DFT results

## AlLa2MgSe5 [Cmc21, No. 36]
r²SCAN+rVV10 results
Drude plasma energy ħΩ_p: 1.84 eV
RMS Fermi velocity: 3.93 ×10⁵ m/s
product of resistivity and mean free path: 64.1 ×10⁻¹⁶ Ω m²
smallest intraband plasma frequency: 0.39 eV
maximum Drude plasma frequency: 3.07 eV
ρ × λ (best axis): 24.4 ×10⁻¹⁶ Ω m²

## PrScSi [I4/mmm]
r2SCAN results
Drude plasma energy ħΩ_p: 2.24 eV
RMS Fermi velocity: 3.03 ×10⁵ m/s
product of resistivity and mean free path: 32.3 ×10⁻¹⁶ Ω m²
smallest intraband plasma frequency: 1.60 eV
maximum Drude plasma frequency: 2.49 eV
ρ × λ (best axis): 25.7 ×10⁻¹⁶ Ω m²

## Co6NiP4 [P-6m2]
r2SCAN results
Drude plasma energy ħΩ_p: 1.94 eV
RMS Fermi velocity: 1.98 ×10⁵ m/s
product of resistivity and mean free path: 29.1 ×10⁻¹⁶ Ω m²
smallest intraband plasma frequency: 1.79 eV
maximum Drude plasma frequency: 2.20 eV
ρ × λ (best axis): 22.5 ×10⁻¹⁶ Ω m²

## C3Ti2V [Immm, No. 71]
r2SCAN results
Drude plasma energy ħΩ_p: 4.67 eV
RMS Fermi velocity: 4.89 ×10⁵ m/s
product of resistivity and mean free path: 11.7 ×10⁻¹⁶ Ω m²
smallest intraband plasma frequency: 4.04 eV
maximum Drude plasma frequency: 4.97 eV
ρ × λ (best axis): 10.3 ×10⁻¹⁶ Ω m²